{"formula": "KCl", "case": "at 3 GPa", "xc": "r2SCAN+D3(BJ)", "crystal density [g/cm^3]": 2.276, "mean NN distance [Å]": 3.007, "average first-shell bond length around the K site [Å]": 3.007, "experiment": "KCl (sylvite, Fm-3m) at ambient pressure: density 2 g/cm³ (specific gravity)"}